DFT results

DFT (r2SCAN) predicts that SrV2O6 (#12) (spin-unpolarized) has a volumetric mass density of 3.66 g cm⁻³ and an atomization energy per atom of 5.94 eV atom⁻¹.

DD-r2SCANH with spin-orbit coupling gives ZrTiN2Cl2 (#11) a calculated band-gap energy of 2.6 eV.